Simulation summary

Formula & Space group & Case & Method & Cell volume per atom [Å³ per atom] \\
\hline
monoclinic palladium phosphide PdP$_{2}$ & No. 15 & - & DFT-PBEsol & 16.4 \\
Mg2PtPd & Fm-3m & -1% uniaxial strain along [111] & DFT-r2SCAN & 15.4 \\
trigonal In$_{3}$PAs$_{2}$ & No. 156 & - & DFT-PBEsol & 27.3 \\
tetragonal tantalum vanadium selenide TaVSe$_{5}$ & No. 107 & at a pressure of 6 GPa & DFT-PBE & 25.2 \\